Ta3Mn8Cd in P3m1; MACE-MPA-0 (machine-learned potential); lowest optical phonon at the zone centre (negative if imaginary) 62.80 cm⁻¹
Cu$_{6}$Sn in R-3m; PBEsol; volume 12.8 Å³ per atom